{"compound": "C at the Σ3 (111)[1-10] symmetric tilt grain boundary in fcc Cu", "system": "one solute atom per 0.66 nm²", "method": "r2SCAN", "remark": "only its sign was checked against measurements", "Rice-Wang strengthening energy per solute atom (positive = strengthening, negative = embrittling), solute in its most stable site on either fracture surface [eV]": -0.26, "areal change in separation energy caused by the solute, for the most favorable site on either fracture surface [J/m²]": -0.06}
{"compound": "hydrogen solute at the Σ5 (310)[001] coincidence-site-lattice symmetric tilt boundary in bcc molybdenum", "system": "0.78 nm² per solute atom", "method": "RPBE", "remark": "only its sign in r2SCAN was checked against measurements", "Rice-Wang strengthening energy per solute atom (positive = strengthening, negative = embrittling), solute in its most stable site on either fracture surface [eV]": -0.57}